GGA-PBEsol gives a SrAg4(100) slab [I4/mmm, No. 139] (6.4 Å film) a γ_surf of 0.83 J m-2.
DFT-LDA predicts that a LaScSe2(11-20) slab [R-3m, No. 166] (4.0 Å film) (remark: doubtful: it includes the strain energy of another functional's geometry) has a γ_surf of 0.99 J m-2.